amorphous HfO2 surface with an OH density of 6.7 nm⁻², reaction O-H* + Hf(NMe2)4 → O-Hf(NMe2)3* + HNMe2 (Hf(NMe2)4 = tetrakis(dimethylamido)hafnium) at a full inhibitor layer of methanesulfonic acid (bound by MeSO3H + OH* → CH3SO3* + H2O; 4.2 per nm²), 1.19 nm² cell by HSE06-D3(BJ)//r²SCAN+rVV10 (remark: not checked against measurements; a surface atom is drawn up, over an unknown barrier; one patch of a glass that a learned potential made; other bonds change too) -> energy change of reaction from isolated reactants to adsorbed products -1.35 eV, reaction energy between isolated reactants and isolated products -0.64 eV
amorphous In-Zn-O with In:Zn = 1:2, metal atom (of those within 4 Å) whose 1s level changes most at interstitial H (charge +1) by HSE06 ΔSCF on r²SCAN geometries (remark: not checked against measurements; a learned potential made the glass; some sites aren't minima in HSE06; some sites include a lasting rearrangement of the glass) -> 1σ width of the Zn 2p core-level shift (CLS) distribution for the 4 sites where that species is Zn 0.28 eV
4H-SiC in P63mc, B atom occupying a C lattice site paired with a B atom occupying a Si lattice site (BC–BSi), in its lowest form at each charge by DD-r²SCAN (remark: the pair may not be bound; not checked against measurements) -> minimum eigenvalue of the elastic dipole tensor P(q = -2), electron chemical potential at the VBM (positive for a defect that expands the host) -3.8 eV, middle principal elastic dipole moment at charge -2, Fermi level at VBM (sign convention: positive expands the crystal) -3.3 eV, highest elastic dipole principal value for the defect with charge -2, Fermi level at the top of the valence band (expansion positive) 4.8 eV
F adlayer on the Rh(111) surface, 1.01 nm² cell by rev-vdW-DF2 -> E_f per adsorbate at 13.9 nm⁻² (average, referenced to F2(g)) -2.18 eV, E_f per adsorbate at 15.9 nm⁻² (average, referenced to F2(g)) -2.05 eV
a-In–Ga–Zn–O with cation ratio In:Ga:Zn = 2:1:3, O atom (bonded to 2 In and 1 Ga; 3.75 Å from the defect) at interstitial H (charge +1; as a hydroxyl; nearest metals Zn at 2.5 Å, Zn at 2.5 Å, In at 2.7 Å, Zn at 2.7 Å and In at 3.0 Å) by HSE06 on r²SCAN geometries (remark: such values missed their lab check; a learned potential made the glass) -> ¹⁷O quadrupolar coupling constant C_Q 4.40 MHz
gaseous FeBr2, name: iron dibromide by binary-encounter-Bethe (BEB) theory on Hartree-Fock orbitals with an ωB97M-V threshold (remark: not checked against measurements; Hartree-Fock's electronic state may differ from DFT's) -> Maxwell-averaged electron ionisation rate coefficient ⟨σv⟩ at T_e = 2 eV 3.4e-16 m³/s, Maxwell-averaged electron ionisation rate coefficient ⟨σv⟩ at T_e = 3 eV 2.9e-15 m³/s, Maxwell-averaged electron ionisation rate coefficient ⟨σv⟩ at T_e = 5 eV 1.8e-14 m³/s, Maxwell-averaged electron ionisation rate coefficient ⟨σv⟩ at T_e = 10 eV 8.8e-14 m³/s
gaseous MgI(OH), name: hydroxoiodomagnesium by PBE0-D3(BJ)//ωB97X-D3(BJ) (remark: not checked against measurements) -> first vertical ionization energy 9.56 eV, adiabatic ionization energy 9.44 eV, EA (vertical) 0.34 eV, EA (adiabatic) 0.94 eV, negative-ion vertical detachment energy 1.74 eV
H interstitial in amorphous In-Zn-O (In:Zn = 2:1) by DFT-HSE06 (remark: a learned potential made the glass; not checked against measurements; the RPA puts such levels lower in energy; some of its traps are shallow in r2SCAN, and may ionise in a larger cell) -> SD of the (+1/-1) CTL over sites 0.25 eV, σ of ε(+1/-1) over sites, after any downhill hop at each charge 0.25 eV, standard deviation σ of the site-resolved (+1/-1) charge-state transition levels (hydride centers only at charge -1) 0.23 eV
gaseous AlH(NMe3), name: hydrido(trimethylamine)aluminium by B2GP-PLYP-D3(BJ)//ωB97X-D3(BJ) (remark: not checked against measurements) -> first vertical ionization energy 6.44 eV, adiabatic ionization energy 6.08 eV
CHNH(ads) → CNH(ads) + H(ads) on Si-terminated NbSi2(10-12) by optB88-vdW//rev-vdW-DF2 (remark: not checked against measurements) -> Δ_rE for separately adsorbed species -0.13 eV
Ru(CH3NC(CH2)NCH3)(Me-amd)(CO)2 adsorbed on Ru(10-11), Me-amd: N,N'-dimethylacetamidinate by rev-vdW-DF2 -> maximum Ru-C bond length within the adsorbate 1.96 Å, maximum C-O bond length within the adsorbate 1.25 Å
gaseous CF3CH2I, name: 1,1,1-trifluoro-2-iodoethane by ωB97M-V//ωB97X-D3(BJ) -> ΔE_relax (cation, neutral geometry → cation geometry) -0.06 eV